## α-cristobalite SiO2(101) slab bearing 4.9 single silanols (≡Si-OH) per square nanometer of surface, band of the O-H stretch of OH bonded to Si (the higher in wavenumber of 2 such; one mode per cell) at the reacting site after the step O-HfCl3* + Me2NNH2 → O-HfCl2(NHNMe2)* + HCl (earlier: HfCl4 binds at O-H and loses Cl as HCl), simulation cell of 1.6 nm²
PBEsol results
remark: not checked against measurements; the product may have lower forms
IR band intensity per simulation cell (electric field along the surface normal): 35 km/mol